When the (110) surface plane of tetragonal Fe4MoV5 (P4/mmm) (6.2 Å thick) is calculated with r2SCAN (remark: doubtful), the net spin moment is 0.1 μ_B/atom.
We ran r2SCAN on a neutral Ni vacancy in monoclinic Hf2Ni4Si4Zr (C2/m) (33-site supercell, all Δμ = 0 relative to the elemental phases) and found that its formation enthalpy is 2.1 eV.
We ran GAM on Te substituting for P in InGa3PAs3 (P3m1) (1 in 4) (remark: doubtful) and found that its substitution energy E_sub is 0.3 eV.
When S substituting for O (4-fold site) in SrNi2V2O8 (R-3) (1 in 32) is calculated with PBEsol+DMFT, the largest long-lived d-shell local moment in the paramagnetic state is 1.827 μ_B and the instantaneous d-shell moment (maximum over sites) is 1.879 μ_B.
We ran r2SCAN on As substituting for S in tetragonal CuFSSr (P4/nmm) (1-in-8 replacement) and found that its substitution energy E_sub is 1.7 eV.
We ran TASK on the (110) surface plane of tetragonal AuMgSr2 (P4/mmm) (8.1 Å thick) (remark: doubtful) and found that its density of states N(E) averaged over approximately EF ± 0.2 eV is 0.782 states/eV per atom.
When the (11-20) surface of Be2Zr (P6/mmm) (9.5 Å film) is calculated with LDA (remark: doubtful: it includes the strain energy of another functional's geometry), the E_surf is 2.6 J/m2.
When the (110) surface plane of cubic CoGeMgRu (F-43m) (18.8 Å thick) is calculated with HSE06 (remark: doubtful: it includes the strain energy of another functional's geometry), the E_surf is 1.9 J/m2.
When neutral H in an interstitial position in orthorhombic Sb3Sn (Pmm2) (32 atoms per supercell) is calculated with PBEsol (remark: doubtful: it relaxed to a cell whose proportions differ from the given one's by over 8%), the density of states N(E) averaged over approximately EF ± 0.4 eV is 0.456 states/eV per atom.
We ran PBEsol+DMFT on Al substituting for Ga in tetragonal GaRu4Ti5 (P4/mmm) (1-in-4 replacement) and found that its largest long-lived d-shell local moment in the paramagnetic state is 0.133 μ_B and its instantaneous d-shell moment (maximum over sites) is 1.612 μ_B.
We ran PBEsol on the (100) surface plane of tetragonal Pd7V (I4/mmm) (7.7 Å thick) and found that its work function Φ is 5.0 eV.
We ran MACE-MPA-0 (machine-learned potential) on Sb substituting for Sn (site 1 of 2) in tetragonal ordered Sn0.5Ge0.5 (P-4m2) (1-in-16 replacement) and found that its substitution energy E_sub is 0.1 eV.
We ran PBEsol on the (10-10) surface plane of MAX-phase CGaMo2 (10.5 Å thick) and found that its E_surf is 2.9 J/m2.
When the (110) surface plane of tetragonal CrTa3 (P4/mmm) (6.7 Å thick) is calculated with HISS+SOC, the theoretical energy gap is 0.0 eV.
We ran MS2 on In substituting for Hg in HgMgSeTe (R3m) (1 in 7) and found that its theoretical energy separation between the highest filled and lowest empty states is 0.000 eV.
We ran PBEsol on the (010) surface plane of orthorhombic NiRh2 (Pmmn) (9.2 Å thick) and found that its density of states N(E) averaged over approximately EF ± 0.2 eV is 1.759 states/eV per atom, its degree of spin polarisation around EF is -8.64 % and its largest atomic spin magnetic moment is 0.522 μ_B.